## trigonal Mo2Se2Te4W (P3m1, No. 156)
HISS results
calculated direct band gap: 0.843 eV

## LiSr2PO (P4/mmm)
DFT-HSE06 results
calculated direct band gap: 0.654 eV